Calculated properties

Formula & Functional & Remark & Shortest interfacial W–Si bond, adsorbate W to surface Si [Å] & Minimum W(ads)-W(surf) bond distance [Å] & Shortest interfacial Cl–Si bond, adsorbate Cl to surface Si [Å] & Shortest interfacial O–Si bond, adsorbate O to surface Si [Å] & Shortest interfacial O–W bond, adsorbate O to surface W [Å] & Maximum W–Cl bond distance in the adsorbate [Å] \\
\hline
WOCl3 on tetragonal WSi2(112) with Si termination & rev-vdW-DF2 & the surface itself rearranges; some starts fell apart, so it may be short-lived & 2.54 & 3.13 & 2.20 & 1.71 & 2.08 & 2.67 \\